compound	space group	case	functional	remark	surface formation energy [J/m^2]
Rb₃AuI₂	No. 139	(100) slab, slab thickness = 7.6 Å	r2SCAN	-	0.20
Cs₃IrH₆	No. 225	(110) slab, slab thickness = 9.5 Å	PBEsol	-	0.32
Pd₂Cu₃Ga₈	No. 65	(010) slab, slab thickness = 12.3 Å	PET-OMat-S (machine-learned potential)	-	0.86
orthorhombic PtSi	Pnma	(110) surface, 4.5 Å film	GAM	doubtful: it includes the strain energy of another functional's geometry	1.30
Ta₃W₂Mo	No. 156	(112̄0) slab, slab thickness = 4.6 Å	PET-OMat-S (machine-learned potential)	-	2.59
PtNi2	C2/m	(100) surface, 3.9 Å film	PBEsol	-	2.53
FrZnI₃	No. 36	(010) slab, slab thickness = 7.4 Å	PET-MAD-S 1.6+D3(BJ) (machine-learned potential)	-	0.16
Mn₃Ge₂	No. 166	(101̄1) slab, slab thickness = 16.8 Å	PBEsol	doubtful	1.64
MgAu₈Al₂	No. 12	(100) slab, slab thickness = 13.8 Å	HSE06	doubtful: it includes the strain energy of another functional's geometry	0.99
Ti₂Ru₃Ga	No. 123	(101) slab, slab thickness = 11.5 Å	HSE12s	doubtful: it includes the strain energy of another functional's geometry	3.08
YMn2PN	Cmcm	(100) surface, 5.4 Å film	r²SCAN+rVV10	-	2.05
Mg2Pb2SnS5	R3m	(11-20) surface, 3.9 Å film	PET-OMat-S (machine-learned potential)	-	0.15
K2NiF4-type Ca2SiO4	I4/mmm	(100) surface, 3.6 Å film	HSE06	-	1.00
CsAsF₄	No. 5	(100) slab, slab thickness = 19.0 Å	BLYP	doubtful: it includes the strain energy of another functional's geometry	0.05
Au6GeBi2	P-3m1	(0001) surface, 12.3 Å film	HSE12	doubtful: it includes the strain energy of another functional's geometry	0.54
Ti₂Ru₅Al₃	No. 10	(110) slab, slab thickness = 5.5 Å	PBEsol	-	2.99
Li₄SeO₅	No. 15	(001) slab, slab thickness = 11.6 Å	r2SCAN	-	0.71
MgAgCu₂	No. 139	(100) slab, slab thickness = 9.6 Å	SCAN+rVV10	doubtful: it includes the strain energy of another functional's geometry	1.38
HfCuSi₂	No. 129	(100) slab, slab thickness = 7.3 Å	r2SCAN	-	2.07
WPtCu	No. 129	(100) slab, slab thickness = 4.1 Å	r²SCAN+rVV10	-	2.88
TiPd₂Sn	No. 139	(100) slab, slab thickness = 8.5 Å	rev-vdW-DF2	doubtful: it includes the strain energy of another functional's geometry	1.58
V3W3Mo	P-1	(001) surface, 12.1 Å film	r²SCAN+SOC	doubtful: it includes the strain energy of another functional's geometry	3.77
AgAl3	P4/nmm	(110) surface, 10.2 Å film	r2SCAN	-	1.05
Mn3Sn	P63/mmc	(0001) surface, 6.4 Å film	PBEsol	-	1.96
Ni₂Au₃CuSn₆	No. 162	(112̄0) slab, slab thickness = 10.7 Å	r2SCAN	-	0.88
CoNi2Cu	R-3m	(11-20) surface, 4.9 Å film	r2SCAN	-	2.35
In₂Ga₂P₃As	No. 156	(112̄0) slab, slab thickness = 6.0 Å	HSE06	-	0.59
Ni₂SeTe₂	No. 2	(001) slab, slab thickness = 19.9 Å	HSE06	doubtful: it includes the strain energy of another functional's geometry	0.13
BaSn₂Te₃	No. 15	(010) slab, slab thickness = 9.9 Å	r2SCAN	-	0.25
HfPt2Au	P4/mmm	(110) surface, 12.2 Å film	HSE12	doubtful: it includes the strain energy of another functional's geometry	1.48
AgSn₄Sb₅	No. 139	(001) slab, slab thickness = 15.0 Å	HSE06	doubtful: it includes the strain energy of another functional's geometry	0.24
Ag₂Zn₈Ga	No. 12	(100) slab, slab thickness = 20.1 Å	PBEsol	-	1.19